First-principles data

## AlCl3* → AlCl2* + Cl* on Co-precovered Al/Co-terminated CoAl(110) (17.6 Co/nm²), in-plane cell area 0.91 nm²
rev-vdW-DF2 results
remark: this method missed its lab check on clean surfaces' barriers; no saddle was found on the path; further bonds break past the saddle
apparent barrier along the proposed path, referenced to the gas-phase reactant: -2.00 eV

## surface reaction Zn(C$_{2}$H$_{5}$)Cl_ads → Zn(C$_{2}$H$_{5}$)_ads + Cl_ads on single-crystal Ni(111)
RPBE//rev-vdW-DF2 results
remark: no saddle, as the path falls straight to the products; a reactant or product has no intact minimum
apparent barrier along the proposed path, referenced to the gas-phase reactant: -0.45 eV